When orthorhombic LiYTi2O6 (space group Pmc21, #26) is calculated with r2SCAN meta-GGA, the density is 4.41 g/cm³, the energy above competing phases is -7 meV/atom and the cohesive energy is 6.59 eV/atom.
We ran r²SCAN+rVV10 on rhombohedral ThB2C (space group R-3m, #166) and found that its density is 8.93 g/cm³, its energy above competing phases is -9 meV/atom, its cohesive energy is 7.24 eV/atom and its states at Fermi level is 0.17 per eV per atom.
When tetragonal SrY2H4O2 (space group I4/mmm, #139) is calculated with r2SCAN meta-GGA, the density is 3.96 g/cm³, the energy above competing phases is 55 meV/atom and the cohesive energy is 4.62 eV/atom.
We ran r2SCAN meta-GGA on TaO(AsO4) (space group Cc) and found that its density is 5.87 g/cm³, its energy above competing phases is 13 meV/atom and its cohesive energy is 5.79 eV/atom.
When monoclinic Li2Ba6AgRe3N12 (space group P21/m, #11) is calculated with r2SCAN meta-GGA, the density is 6.65 g/cm³, the energy above competing phases is 6 meV/atom and the cohesive energy is 4.97 eV/atom.
When YTe3 (space group Cmcm) is calculated with r2SCAN meta-GGA, the density is 6.33 g/cm³, the energy above competing phases is 2 meV/atom, the cohesive energy is 3.79 eV/atom and the states at Fermi level is 0.20 per eV per atom.
We ran r2SCAN meta-GGA on Zr5AlSi2N (space group C2/c) and found that its density is 5.85 g/cm³, its energy above competing phases is 41 meV/atom, its cohesive energy is 6.17 eV/atom and its states at Fermi level is 0.40 per eV per atom.
When ThNiSn (space group Pnma) is calculated with r2SCAN meta-GGA, the density is 10.35 g/cm³, the energy above competing phases is 145 meV/atom, the cohesive energy is 5.21 eV/atom and the states at Fermi level is 0.36 per eV per atom.
We ran r2SCAN meta-GGA on monoclinic Si4N5 (space group C2/m, #12) and found that its density is 2.65 g/cm³, its energy above competing phases is 98 meV/atom and its cohesive energy is 5.88 eV/atom.
When Mn3Fe2As2S (space group I4/mmm) is calculated with r2SCAN meta-GGA, the density is 6.15 g/cm³, the energy above competing phases is 48 meV/atom, the cohesive energy is 3.92 eV/atom and the states at Fermi level is 0.15 per eV per atom.
We ran r²SCAN+U on orthorhombic KMn2FeO6 (space group Cmcm, #63) and found that its density is 3.56 g/cm³ and its energy above competing phases is 5 meV/atom.
We ran r2SCAN meta-GGA on orthorhombic La2HfTiO7 (space group Ima2, #46) and found that its density is 6.84 g/cm³, its energy above competing phases is 32 meV/atom and its cohesive energy is 7.24 eV/atom.
When hexagonal MnCoSi (space group P63/mmc, #194) (non-spin-polarized) is calculated with r2SCAN meta-GGA, the density is 7.41 g/cm³, the cohesive energy is 4.22 eV/atom and the states at Fermi level is 2.056 per eV per atom.
When orthorhombic FeVF4 (space group Cmmm, #65) is calculated with r²SCAN+U, the density is 4.10 g/cm³ and the energy above competing phases is 4 meV/atom.
When triclinic Ga3Hf4N4Cl4 (space group P-1, #2) is calculated with r²SCAN+rVV10, the density is 6.84 g/cm³, the energy above competing phases is 59 meV/atom, the cohesive energy is 5.72 eV/atom and the states at Fermi level is 0.09 per eV per atom.
We ran r2SCAN meta-GGA on orthorhombic YB2C3 (space group Cmmm, #65) and found that its density is 3.98 g/cm³, its energy above competing phases is 56 meV/atom, its cohesive energy is 6.94 eV/atom and its states at Fermi level is 0.15 per eV per atom.
When orthorhombic W3Te2S4 (space group Fmm2, #42) is calculated with r²SCAN+rVV10, the density is 8.21 g/cm³, the energy above competing phases is 27 meV/atom and the cohesive energy is 5.34 eV/atom.
When rhombohedral La6RhO12 (space group R-3, #148) is calculated with r2SCAN meta-GGA, the density is 6.18 g/cm³, the energy above competing phases is 45 meV/atom and the cohesive energy is 6.39 eV/atom.
When hexagonal FeAlBP3O12 (space group P-6, #174) is calculated with r²SCAN+U, the density is 3.13 g/cm³ and the energy above competing phases is 9 meV/atom.
We ran r2SCAN meta-GGA on Ti4SiN2 (space group Cmcm) and found that its density is 4.86 g/cm³, its energy above competing phases is 49 meV/atom, its cohesive energy is 6.14 eV/atom and its states at Fermi level is 0.51 per eV per atom.
We ran r²SCAN+rVV10 on cubic Lu4C3 (space group I-43d, #220) and found that its density is 11.22 g/cm³, its energy above competing phases is -17 meV/atom and its cohesive energy is 6.43 eV/atom.
When Sc6Os6Ge3SiB2 (space group P-6) is calculated with r2SCAN meta-GGA, the density is 10.53 g/cm³, the energy above competing phases is 27 meV/atom, the cohesive energy is 6.38 eV/atom and the states at Fermi level is 0.29 per eV per atom.
When monoclinic BaAl4GeTe8 (space group C2, #5) is calculated with r2SCAN meta-GGA, the density is 4.54 g/cm³, the energy above competing phases is 54 meV/atom and the cohesive energy is 3.44 eV/atom.
When orthorhombic CaMgNH (space group Pmmn, #59) is calculated with r2SCAN meta-GGA, the density is 2.36 g/cm³ and the cohesive energy is 3.61 eV/atom.